First-principles data

When sodium substituting for niobium (Na_Nb) in Nb4N5 (I4/m, No. 87) (doped with 25% sodium) is calculated with r2SCAN-L, the average DOS within approximately ±0.4 eV of the Fermi level is 0.185 states/eV per atom.
When CuGaGe3 (P3_121, No. 152) is calculated with optPBE-vdW, the average DOS within approximately ±0.4 eV of the Fermi level is 0.390 states/eV per atom.
We ran DFT (r2SCAN) on C substituting for N (6-fold site) in Ca3Ta3WN8 (R-3m) (1 in 16) and found that its average DOS within approximately ±0.4 eV of the Fermi level is 0.349 states/eV per atom.
When indium substituting for germanium (In_Ge) (site 1 of 4) in Ni6PtGe4 (P3m1, No. 156) (1-in-12 replacement) is calculated with DFT-PBEsol, the average DOS within approximately ±0.4 eV of the Fermi level is 0.568 states/eV per atom.
We ran DFT-PBEsol on silver substituting for indium (Ag_In) (site 2 of 3) in La2RhIn8 (P4/mmm, No. 123) (doped with 6.25% silver) (remark: doubtful: the average over energy may be far from the value at the Fermi level itself, and can even change the other way) and found that its average DOS within approximately ±0.4 eV of the Fermi level is 0.435 states/eV per atom.
We ran r2SCAN+D3(BJ)-ATM+SOC on palladium substituting for silver (Pd_Ag) (site 6 of 6) in Ag2Cu (P3m1, No. 156) (1-in-24 replacement) and found that its average DOS within approximately ±0.4 eV of the Fermi level is 0.265 states/eV per atom.
When Si substituting for Pd in B2 PdCu (Pm-3m) (1 in 16) is calculated with DFT-PBEsol, the average DOS within approximately ±0.4 eV of the Fermi level is 0.638 states/eV per atom.
We ran DFT (LDA) on copper substituting for palladium (Cu_Pd) (next to 2 Au and 10 Pd) in Pd7Au (Fm-3m, No. 225) (1-in-28 replacement) and found that its average DOS within approximately ±0.4 eV of the Fermi level is 1.493 states/eV per atom.